{"formula": "MgZn3Se4", "sg": "Amm2", "xc": "HSE12s", "calculated E_gap [eV]": 2.84}
{"formula": "HfTiLi2", "sg": "P4mm", "xc": "PBEsol", "E_f [eV per atom]": 0.13}
{"formula": "TiNbC", "sg": "I41md", "xc": "r2SCAN", "phonon contribution to the basal-plane electrical resistivity at 300 K [micro-ohm cm]": 34.06, "c-axis electron-phonon resistivity at 300 K [micro-ohm cm]": 41.43, "electron-phonon coupling constant λ": 0.439, "electron mean free path at 300 K [nm]": 3.910}
{"formula": "V3Cr7W2", "sg": "Immm", "xc": "PBEsol", "isotropic aggregate VP [km/s]": 6.529, "transverse sound velocity vt of the polycrystalline aggregate [km/s]": 3.430, "θD from the mean sound velocity [K]": 494.1}
{"formula": "PbZnTe2", "sg": "P-4m2", "xc": "LDA", "calculated E_gap [eV]": 0.25}
{"formula": "Mg3Cu2In", "sg": "P4/mmm", "xc": "PBEsol", "E_f [eV per atom]": -0.08}
{"formula": "Ga2Al2BP5", "sg": "R3m", "case": "(10-10) biaxial strain, ε = +1%", "xc": "PET-OMat-S+D3(BJ) (machine-learned potential)", "E(ε) − E(0) [meV per atom]": 2.228, "⟨σ∥⟩ (tension positive) [GPa]": 1.939}
{"formula": "Pd3Cu", "sg": "I4/mmm", "xc": "HSE06", "electronic density of states near the Fermi level (within about 0.2 eV) [states/eV per atom]": 0.728, "⟨vF⟩ [10⁵ m/s]": 4.065}
{"formula": "K2AgSbO4", "sg": "I-4", "xc": "DSH", "calculated direct band gap [eV]": 4.302}
{"formula": "Ti2TaAu", "sg": "Ama2", "xc": "PBEsol", "frequency of the lowest Γ-point optical mode (negative values denote imaginary frequencies) [cm⁻¹]": 91.91, "electron-phonon coupling constant λ": 0.386, "electron mean free path at 300 K [nm]": 4.541}
{"formula": "CdHgZn2Se4", "sg": "Cm", "case": "-2% uniaxial deformation along [100]", "xc": "PET-MAD-S 1.6+D3(BJ) (machine-learned potential)", "frequency of the lowest Γ-point optical mode (negative values denote imaginary frequencies) [cm⁻¹]": 25.00}
{"formula": "Sr2SCl2", "sg": "R-3m", "case": "constrained to the Sr2SBr2 lattice", "xc": "rVV10", "frequency of the lowest Γ-point optical mode (negative values denote imaginary frequencies) [cm⁻¹]": 63.03}
{"formula": "CaInCrF6", "sg": "P312", "xc": "SevenNet-l3i5 (machine-learned potential)", "remark": "without LO-TO splitting", "maximum zone-center phonon frequency (no LO-TO splitting) [cm⁻¹]": 478}
{"formula": "Ga3AlNSb3", "sg": "Pmm2", "xc": "PET-MAD-S 1.6 (machine-learned potential)", "frequency of the lowest Γ-point optical mode (negative values denote imaginary frequencies) [cm⁻¹]": -57.27}
{"formula": "Zr2AgAuZn2", "sg": "P-6m2", "xc": "HISS", "average volume per atom [Å3/atom]": 17.8}
{"formula": "Lu3ScC2Cl4", "sg": "Pm", "xc": "rVV10", "remark": "doubtful: it relaxed to a cell whose proportions differ from the given one's by over 8%", "average volume per atom [Å3/atom]": 19.9}
{"formula": "Zr4O", "sg": "Pm-3m", "xc": "r2SCAN", "average volume per atom [Å3/atom]": 18.8}
{"formula": "WRuCo2", "sg": "P4/mmm", "xc": "r2SCAN", "frequency of the lowest Γ-point optical mode (negative values denote imaginary frequencies) [cm⁻¹]": 131.1}
{"formula": "VNiSi", "sg": "Imma", "xc": "SevenNet-l3i5 (machine-learned potential)", "frequency of the lowest Γ-point optical mode (negative values denote imaginary frequencies) [cm⁻¹]": 118.5}
{"formula": "Zn5S2Te3", "sg": "I-4m2", "xc": "Stillinger-Weber (force field)", "incompressibility [GPa]": 77}
{"formula": "Sn2GeSi", "sg": "R3m", "xc": "r2SCAN", "calculated E_gap [eV]": 0.16}
{"formula": "Sn3Si5", "sg": "I-42m", "xc": "LDA", "mh* (harmonic average over directions) [m_e]": 0.123, "modulus of rigidity (Hill average) [GPa]": 44.47, "isotropic Young's modulus in the Voigt–Reuss–Hill (VRH) scheme [GPa]": 110.3, "elastic stiffness coefficient c11 [GPa]": 114.1, "elastic stiffness coefficient c12 [GPa]": 48.67}
{"formula": "Ti3Te4S2", "sg": "P1", "xc": "r2SCAN+D3(BJ)", "average volume per atom [Å3/atom]": 25.2}
{"formula": "Cu2IrHg", "sg": "P4/mmm", "case": "constrained to the Cu2IrZn lattice", "xc": "r2SCAN+SOC", "electronic density of states near the Fermi level (within about 0.2 eV) [states/eV per atom]": 0.462, "⟨vF⟩ [10⁵ m/s]": 5.129}
{"formula": "Lu2AgC", "sg": "R-3m", "xc": "PBEsol", "remark": "without LO-TO splitting", "maximum zone-center phonon frequency (no LO-TO splitting) [cm⁻¹]": 447}
{"formula": "half-Heusler ZrPtSn", "case": "+3% uniaxial deformation along [001]", "xc": "PET-OMAD-S (machine-learned potential)", "remark": "without LO-TO splitting", "maximum zone-center phonon frequency (no LO-TO splitting) [cm⁻¹]": 189}
{"formula": "Mg2ZnO3", "sg": "I4/mmm", "case": "+2.4% uniaxial strain along [110]", "xc": "PBEsol", "frequency of the lowest Γ-point optical mode (negative values denote imaginary frequencies) [cm⁻¹]": 139.6, "κl,avg (300 K) [W/(m·K)]": 16.07, "phonon thermal conductivity perpendicular to the c-axis at 300 K [W/(m·K)]": 18.17, "mean phonon thermal conductivity κph at 300 K, excluding phonon-isotope scattering [W/(m·K)]": 16.46}
{"formula": "Sc2HfInC", "sg": "P4/mmm", "case": "+1% uniaxial deformation along [110]", "xc": "vdW-DF-cx", "electronic density of states near the Fermi level (within about 0.2 eV) [states/eV per atom]": 0.409, "E(ε) − E(0) [meV per atom]": 1.172, "axial stress under uniaxial loading (tensile positive) [GPa]": 2.022}
{"formula": "KMnSe2", "sg": "I-4m2", "case": "constrained to the KMnTe2 lattice", "xc": "PBEsol", "net magnetic moment μ [μB per atom]": 1.00}
{"formula": "Pb2SnSTe2", "sg": "P3m1", "case": "under an applied pressure of 1.5 GPa", "xc": "PBEsol", "frequency of the lowest Γ-point optical mode (negative values denote imaginary frequencies) [cm⁻¹]": 49.52}
{"formula": "TaNb2HfN4", "sg": "Pmm2", "xc": "r2SCAN", "density ρ [g/cm³]": 11.27, "average nearest-neighbor distance [Å]": 2.231, "lattice parameter a [Å]": 2.881, "b lattice parameter [Å]": 5.966, "unit cell dimension c [Å]": 5.155, "average nearest-neighbor distance at the 6-coordinate Hf site [Å]": 2.264}
{"formula": "NbCoSi", "sg": "P4/nmm", "xc": "PBEsol", "remark": "without LO-TO splitting", "maximum zone-center phonon frequency (no LO-TO splitting) [cm⁻¹]": 430}